Simulation summary

compound, space group, system, method, result
A15 W3Si, Pm-3n, "Al at the Si position (AlSi), sublattice concentration 1/8", r²SCAN-L, density of states within about 0.4 eV of the Fermi level 0.434 states/eV per atom
Co5CrAs, P4/mmm, "Rh at the Co position (RhCo) (12-fold site), sublattice concentration 1/20", GGA-PBEsol, density of states within about 0.4 eV of the Fermi level 1.043 states/eV per atom; spin polarisation near the Fermi level -17.32 %; net spin moment of the cell 4.125 μB; largest spin moment on one atom 0.744 μB
NiNb2S4, P-1, -, optPBE-vdW, density of states within about 0.4 eV of the Fermi level 0.679 states/eV per atom
Hf2Te3Se5, Pm, -, HSE, density of states within about 0.4 eV of the Fermi level 0.093 states/eV per atom; energy of mixing from HfTe4 and HfSe4 in the P4/mcc structure 1.069 meV/atom
TaPd5Ag2, Fmmm, -, MGGAC, density of states within about 0.4 eV of the Fermi level 0.411 states/eV per atom
Rh2ScSi, I4/mmm, "neutral vacancy on the Sc sublattice (VSc), calculated in a cell of 32 atoms", r²SCAN, density of states within about 0.4 eV of the Fermi level 0.321 states/eV per atom
NiNbBaAs2, I-4m2, "neutral interstitial Ni (Ni_i), calculated in a cell of 25 atoms", r²SCAN, density of states within about 0.4 eV of the Fermi level 0.461 states/eV per atom
LaCo, P63/mmc, -, HISS, density of states within about 0.4 eV of the Fermi level 0.470 states/eV per atom; spin polarisation near the Fermi level 6.67 %; largest spin moment on one atom 1.599 μB
Hf5TiC5N, P2/m, -, r²SCAN-L, density of states within about 0.4 eV of the Fermi level 0.160 states/eV per atom
Ti13Si3, Pmm2, "Ge at the Si position (GeSi) (site 3 of 3), sublattice concentration 1/6", r²SCAN+SOC, density of states within about 0.4 eV of the Fermi level 0.974 states/eV per atom
Hf7TiC8, P4/mmm, "P substituting for C (site 1 of 4), 1 in 16", rev-vdW-DF2, density of states within about 0.4 eV of the Fermi level 0.154 states/eV per atom
PbZr2O2, I4/mmm, "neutral vacancy on the Pb sublattice (VPb), calculated in a cell of 25 atoms", GGA-PBEsol, density of states within about 0.4 eV of the Fermi level 0.490 states/eV per atom